r²SCAN run on SmIr2Si2 (space group I4/mmm) finished: mean atomic volume = 17 Å³/atom
r²SCAN run on Hf2ZrPbB5 (space group Cmmm) finished: elongation of the equilibrium crystal shape = 1.11, equilibrium morphology flatness = 4.69, area fraction of the dominant facet family in the Wulff shape = 72 %, weighted surface energy γ̄ (Wulff shape) = 0.99 J/m^2, ΔE_f (5 nm particle) = -0.727 eV/atom, ECS sphericity = 0.62